CsRbAu2Cl2F4 (space group #8) by WC => heat of formation -1.61 eV per atom
Ag2CaO4 (space group #88) by DFT (PBEsol) => heat of formation -1.05 eV per atom
CsRbCd2P2 (space group #99) by HSE06 hybrid DFT => heat of formation -0.39 eV per atom
CaCo2Ge2 (space group #139) by DFT-LDA => near-Fermi-level density of states (DOS, window half-width ≈ 0.2 eV) 0.456 states/eV per atom
VWSi2C4 (space group #156) by DFT (PBEsol) => near-Fermi-level density of states (DOS, window half-width ≈ 0.2 eV) 0.324 states/eV per atom, G_Hill 98.72 GPa, modulus of elasticity (Hill average) 259.1 GPa, elastic tensor component C11 390.6 GPa, elastic tensor component C12 136.8 GPa, elastic tensor component C13 145.3 GPa
Si2CGe (space group #115), under uniaxial strain of -1% in the [100] direction by r2SCAN meta-GGA => wavenumber of the lowest-lying optical phonon at the Brillouin zone centre (negative if imaginary) 92.58 cm⁻¹
hexagonal La2O3 (space group P-3m1), +5.4% shear strain between [1-100] and [0001] by DFT-LDA => strain-induced change in total energy 10.17 meV per atom, σ_shear 3.876 GPa
Li2SrS2 (space group #164) by mBEEF => hole effective mass m_h* harmonically averaged over directions 0.724 m_e
iridium(VI) oxide (IrO3) (space group #167) by r2SCAN meta-GGA => lattice constant a 4.807 angstrom, cell length c 12.75 angstrom, density 9.377 g/cm^3, mean nearest-neighbour (NN) spacing 1.903 angstrom
NbRuCu (space group #194) by DFT (PBEsol) => wavenumber of the lowest-lying optical phonon at the Brillouin zone centre (negative if imaginary) 54.57 cm⁻¹
BaPt3B2 (space group #191) by r2SCAN+SOC => theoretical energy band gap 0.00 eV
BeZnSnPbAs4 (space group I-4) by revTPSS (remark: doubtful: it includes the strain energy of another functional's geometry) => heat of formation -0.06 eV per atom
Sc2CS (space group I-42d) by DFT-LDA => average volume per atom 16.2 Å³/atom
RbRaF6 (space group #200) by HSE06 hybrid DFT => average volume per atom 18.1 Å³/atom
BaMgAu2Zn (space group #119) by HSE12s+SOC => average volume per atom 24.3 Å³/atom
Ti4RuAg (space group #123) by DFT (PBEsol) => (ρλ)_ab 13.64 10⁻¹⁶ Ω m², ρ × λ parallel to the c axis 34.37 10⁻¹⁶ Ω m², Poisson's ratio (Voigt–Reuss–Hill average) 0.283, v_L (polycrystal) 5.913 km s⁻¹, speed of sound (shear waves, polycrystal) 3.251 km s⁻¹, θ_D^el 430.1 K